BEEF-vdW gives MgAs3P (Pc) a bulk modulus of 46 GPa. DFT-LDA predicts that Hg3PbS4 (P-43m) has a bulk modulus of 62 GPa. DFT (PBEsol) gives CdZr2N (R-3m) a bulk modulus of 130 GPa. HSE06 hybrid DFT predicts that ScZrAl (I4mm) has a bulk modulus of 88 GPa. DFT (PBEsol) gives ZnPb2Se3 (P-3m1) a bulk modulus of 61 GPa. DFT (PBEsol) predicts that Y4FeRuNi2 (I4/mmm) has a bulk modulus of 103 GPa. DFT (PBEsol) gives K2Na2SeTe (P4mm) a bulk modulus of 20 GPa. HSE06 hybrid DFT predicts that Na2YAgI5Br (P1) has a bulk modulus of 11 GPa. PET-OMat-S (machine-learned potential) predicts that Ga2Al3As4Bi (R3m) has a bulk modulus of 55 GPa. DFT (PBEsol) predicts that Ta2TiIr (Fm-3m) has a bulk modulus of 237 GPa. DFT (PBEsol) gives Hg4MnSe2Te3 (Imm2) (remark: not the ground state) a bulk modulus of 46 GPa. MACE-MPA-0 (machine-learned potential) predicts that ordered In1.5Al0.5O3 (R-3) has a bulk modulus of 158 GPa.